Simulation summary

crystal, system, theory, remark, "lower bound on the uptake rate on Cu(111) relative to that on SiO2 at 150 °C, as log10", "lower bound on the uptake rate on Cu(111) relative to that on SiO2 at 250 °C, as log10", "lower bound on the uptake rate on Cu(111) relative to that on SiO2 at 350 °C, as log10", upper limit of the log10 uptake-rate ratio Cu(111)/SiO2 at 150 °C, upper limit of the log10 uptake-rate ratio Cu(111)/SiO2 at 250 °C, upper limit of the log10 uptake-rate ratio Cu(111)/SiO2 at 350 °C
pristine Cu(111) compared to a-SiO2 with a surface OH density of 4.1 per nm², "initial uptake of tetrakis(ethylmethylamido)hafnium after the inhibitor butylphosphonic acid (100 Pa; a layer with a one-molecule gap in each cell wherever it stays), precursor at 10 Pa", transition-state theory on rev-vdW-DF2//r2SCAN+rVV10 (no better than guessing on published processes), "this method missed its lab check on sticking probabilities; first steps on ideal surfaces, not a film's selectivity; one patch of a glass that a learned potential made; the limits are for a further step that takes 1 s or no time; the slab has a lower form; this approach missed its lab check on selectivity; uptake on Cu(111) is rough; uptake on SiO2 may be too high", -47.5, -40.3, -35.3, -25.6, -22.6, -20.5